Compound; Method; Remark; log10 of the forward rate coefficient in s⁻¹ at 200 °C; log10 of the forward rate coefficient in s⁻¹ at 300 °C; log10 of the forward rate coefficient in s⁻¹ at 400 °C; log₁₀(k_−1/s⁻¹), reverse step, per site with θ = 1 for each reacting adsorbate, T = 300 °C
elementary step cyclo[CH2CH2CH2CH2CH]* → cyclo[CH2CH2CH2CHCH]* + H* on the Mo(321) surface; harmonic transition-state theory on rev-vdW-DF2; this method missed its lab check on barriers; 12.3; 12.4; 12.5; 7.8